DFT results

[LAK on r2SCAN geometries] amorphous 2:1:1 indium-gallium-zinc oxide, In atom (neighbours O at 2.14, 2.19, 2.20, 2.22, 2.31 and 2.34 Å; nearest metal In at 3.30 Å; 4.3 Å from the defect) at an O vacancy (charge +1; the missing O was bonded to 3 In and 1 Zn; nearest metals In at 1.9 Å, Zn at 2.2 Å, In at 2.3 Å, In at 2.4 Å and Ga at 3.3 Å) (remark: a learned potential made the glass; this form is never the stable one in HSE06): s-channel spin population in the atom's projector augmented-wave sphere = 0.003 electrons, p contribution to the atom's net spin in its projector augmented-wave (PAW) sphere = 0.003 electrons, local d spin magnetization in the PAW sphere = 0.001 electrons
[DFT (r2SCAN)] amorphous Ga-Zn oxide (Ga:Zn = 1:1), Ga atom (neighbours O at 1.81, 1.86, 1.87 and 1.91 Å; nearest metal Ga at 3.05 Å; 4.68 Å from the defect) at an O vacancy (charge +1; the missing O was bonded to 1 Ga and 3 Zn; nearest metals Ga at 1.8 Å, Zn at 2.1 Å, Zn at 2.7 Å, Ga at 2.8 Å and Zn at 3.1 Å) (remark: a learned potential made the glass; this form is never the stable one in HSE06): s-channel spin population in the atom's projector augmented-wave sphere = 0.003 electrons, p contribution to the atom's net spin in its projector augmented-wave (PAW) sphere = 0.003 electrons, local d spin magnetization in the PAW sphere = 0.001 electrons